DFT results

crystal  symmetry  theory  E_f [eV atom⁻¹]
SrSb3O7  Pnma, No. 62  DFT-r2SCAN  -1.67
YPtBr  P-3m1  DFT-r2SCAN  -1.59
Ni4Ge3Si  P2_1/m, No. 11  DFT-r2SCAN  -0.31
Ba4PbBi3O12  C2/m, No. 12  DFT-r2SCAN  -1.97
defect chalcopyrite zinc gallium telluride  I-4, No. 82  r²SCANh  -0.51
Fe5Ir4  I4/mmm, No. 139  DFT-r2SCAN  -0.05
SmTh3Pt12  P4/mmm, No. 123  DFT-r2SCAN  -1.13
In2VO5  Pna2_1, No. 33  r²SCAN+U  -2.14
La2GeH2  I4/mmm, No. 139  DFT-HSE06  -0.79
mullite-type Bi2Al4O9  -  r²SCAN0  -2.68
orthorhombic holmium nickelate  -  DFT-r2SCAN  -2.57
Pt2Mo-type MoNi2  -  DFT-r2SCAN  -0.04